Computed values

formula, symmetry, case, theory, remark, result
alpha-Al₂O₃, -, "W_Al defect, net spin 3 μB at charge 0 and 2 μB at charge -1", HISS, "a lower electronic state was found; a lower state was found; such barriers missed their lab check, and real ones can be far lower", "height of the crossing point above the initial-state minimum in the configuration coordinate diagram, electron capture at q = 0 0.02 eV; Marcus activation energy for electron capture by the defect in charge state 0 0.01 eV"
adsorbed SiH₂I₂ → adsorbed SiHI₂ + adsorbed H on Ni/Si-terminated NiSi(111) bearing 1.9 acac ligands per nm², -, "1.54 nm² cell, acac: acetylacetonate", harmonic transition-state theory on optB88-vdW//rev-vdW-DF2, the same calculation in rev-vdW-DF2 missed its lab check on clean surfaces' barriers; a lower path may have been missed; the saddle is mainly another motion than the bond's breaking, "log10(kf/s⁻¹) at 200 °C 10.4; log10(kf/s⁻¹) at 300 °C 10.7; log10(kf/s⁻¹) at 400 °C 11.0; log10 of the site-normalized backward rate constant in s⁻¹ at unit coverages, 300 °C 1.5; log10 of the unblocked reaction probability per gas-surface encounter at 300 °C (no blocking by the layer) -0.2"
reaction of HF with GeH₂(SiH₃)–SiH₃ (model compound for SiGe) that cleaves the Ge–Si linkage in aqueous solution, -, "6 further explicit waters, etchant at 1 mol/L, direct path with no adduct", r2SCAN-D4/SMD//B3LYP-D4, this method missed its lab check, "ΔG of the reactant complex vs. separated reactants (25 °C) 25.9 kJ/mol; Gibbs free energy of the transition state (Ge–F formation, Ge–Si cleavage and H transfer) relative to the separated reactants at 25 °C 165.3 kJ/mol; relative Gibbs energy of the post-reaction complex (25 °C, separated reactants as zero) 38.8 kJ/mol"
Ru impurity at the Σ9 (114)[1-10] symmetric tilt grain boundary in face-centered cubic Ir, -, "substituting on the most compressed Ir site, one solute atom per 1.25 nm²", r2SCAN, this method missed its lab check, "ΔE_seg (bulk Ir substitutional reference, negative = exothermic segregation) 0.03 eV"
protolytic elimination of HF from NbF₅ + CH₃SH to form Nb(CH₃S)F₄ in the gas phase, -, -, PBE0-D3(BJ)//ωB97X-D3(BJ), the same calculation in ωB97M-V missed its lab check on activation energies; the saddle lies below the separated products, enthalpy of the singlet transition state relative to the separated reactants at 298 K 23.5 kJ/mol
"thermal ALD of CuAl2 on Al/Cu-terminated θ-CuAl2(101) from [Cu(iPr-amd)]2, then Al(CH3)3, then H2", -, "doses: 10 Pa for 2 s then 100 Pa for 10 s then 100 Pa for 10 s, with 5 s purges, iPr-amd: N,N'-diisopropylacetamidinate", a mean-field microkinetic model on optB88-vdW//rev-vdW-DF2 (worse than guessing on published processes), "this model missed its lab check; growth from the precursor alone may be false; the precursor already loosens a ligand as it lands; the model has no sink for the precursor's carbon, so any that stays limits growth; saturation is unsure, as dense layers rebuild the surface; self-limited growth, off the film's composition, with solid AlN favoured", net growth per cycle (GPC) of Al at 300 °C 0.77 atoms/nm²; net growth per cycle (GPC) of Cu at 300 °C 2.0 atoms/nm²
Si2N2O, Cmc21, "Fe migration by the interstitial mechanism, path: the lowest for long-range travel along one line, charge +2", PBEsol, the supercell may bias an open shell's anisotropy; not checked against measurements, "ΔP_min, lowest principal value of the transition-state elastic dipole tensor less the orientational average of the ground-state one (P > 0 for expansion) 3.5 eV; middle eigenvalue of ΔP = P_saddle − ⟨P_ground state⟩, with ⟨ ⟩ the average over orientations (positive for lattice expansion) 7.0 eV; maximum eigenvalue of the elastic dipole difference P_saddle − ⟨Pgs⟩, with ⟨ ⟩ the average over orientations (positive = expansive) 13.2 eV"
ZrN, Fm-3m, "lanthanum impurity atoms dissolved, rich limits set by the pure elements or spontaneous vacancies, ignoring other compounds", optB86b-vdW on r2SCAN geometries, the same calculation in r2SCAN missed its lab check, "Q (V_Zr mechanism, equilibrium, Zr-rich, from the most stable site) 7.02 eV; equilibrium Ea for Zr-vacancy-assisted diffusion from the ground-state site, N-rich 4.20 eV"
periclase (MgO), -, "nearest-neighbor v_Mg–Ga_Mg pair, in its lowest form at each charge", HSEsol, not checked against measurements, "relaxation volume for q = -1, EF at the VBM 0.3 Å^3; relaxation volume of the defect with charge -1, electron chemical potential at the CBM -9.8 Å^3; (dE_f/dε_∥)_min over orientations, (001) biaxial strain, tension positive, q = -1, EF = E_VBM -11 meV/%; (dE_f/dε_∥)_max over orientations, (001) biaxial strain, tension positive, q = -1, EF = E_VBM 6 meV/%; lowest slope of formation energy vs. tensile strain among defect orientations, uniaxial stress along [110], charge -1, Fermi level at the valence band maximum -5 meV/%; maximum strain derivative of the defect formation energy over orientations, uniaxial tension along [110], charge state -1, Fermi level at the VBM 11 meV/%"
monoclinic ZrO2, P21/c, "Ta on Zr's site next to Y on Zr's site, charge +1, spin 1/2, about C1 symmetry, nucleus: Zr with 7 O at 2.03 to 2.34 Å, 2.17 Å from the atom with the most spin", HSE06, -, CQ(⁹¹Zr) 24.5 MHz; η 0.85; local spin population from Voronoi analysis -0.015 electrons; PAW-sphere s spin population of the atom -0.002 electrons; integrated p spin density inside the atomic PAW sphere -0.001 electrons; d-orbital spin population in the atom's PAW sphere -0.011 electrons
In-Zn-O in the amorphous phase (In:Zn at. ratio 5:1), -, O atom (of those within 4 Å) whose 1s level changes most at an O vacancy (charge 0), r2SCAN with half a core hole, such values missed their lab check; a learned potential made the glass; most sites may ionize in a larger cell; some sites aren't minima in HSE06; some sites include a lasting rearrangement of the glass, "mean O K-edge absorption centroid energy of the 3 O atoms bonded to 2 In and 2 Zn (window 528–548 eV, broadening 1 eV, energy scale calibrated to the measured peak of ZnO) 538.54 eV; spectral center of mass of the oxygen K-edge XAS within 528–548 eV, after 1 eV broadening and alignment to the measured ZnO peak, mean over the 4 oxygen sites 3-fold coordinated by indium 538.42 eV; mean O K-edge absorption centroid energy of the 8 O atoms bonded to 3 In and 1 Zn (window 528–548 eV, broadening 1 eV, energy scale calibrated to the measured peak of ZnO) 538.26 eV; spectral center of mass of the oxygen K-edge XAS within 528–548 eV, after 1 eV broadening and alignment to the measured ZnO peak, mean over the 4 oxygen sites 4-fold coordinated by indium 538.06 eV; O K-edge onset shift relative to the same atom without the defect, averaged over 21 sites -0.35 eV; shift in the O K-edge onset energy relative to the same atom in the defect-free structure, lowest value among 21 sites -0.81 eV"
amorphous CaMgSi2O6, -, "reaction Ca-O + NH3 → Ca-NH2 + H-O of one molecule with one Ca-O bond, at one 2.38 Å bond picked for a low transition state, with the attacked Ca bonded to 5 O, and the leaving O to 1 Si and 3 Ca at angles of 112°, 118° and 136° to the bond", r2SCAN on r2SCAN+rVV10 geometries, "barely checked against measurements; a learned potential made the glass; other bonds change too; probably about 0.2 eV too low, to judge by coupled cluster on molecules; the search is unsure in glasses with a metal", transition-state energy relative to the gas-phase molecule and pristine glass 1.11 eV; activation barrier ΔE‡ referenced to the molecule's most stable precursor state at the bond 0.85 eV